{"compound": "ScGaN2", "space_group": "R-3m", "system": "+1% biaxial strain in the (0001) plane", "method": "PBE", "calculated direct gap E_g,dir [eV]": 2.778}
{"compound": "TiZr6Te2", "space_group": "P-62m, no. 189", "method": "rSCAN", "calculated energy gap [eV]": 0.00}
{"compound": "InAlN2", "space_group": "P3m1, no. 156", "method": "HSE06", "calculated energy gap [eV]": 2.07, "experimental value": "Al0.5In0.5N (alloy, wurtzite, P63mc): optical gap = 2.56 eV (film, sputtered on sapphire, degenerate n-type 10^20-10^21 cm-3, Burstein-Moss shifted)"}
{"compound": "Ga2InAsSb2", "space_group": "I-4m2, no. 119", "system": "+0.5% strain applied along the [100] axis", "method": "LDA", "energy difference ΔE with respect to the unstrained lattice [meV per atom]": 0.154, "uniaxial stress (tension positive) [GPa]": 0.376}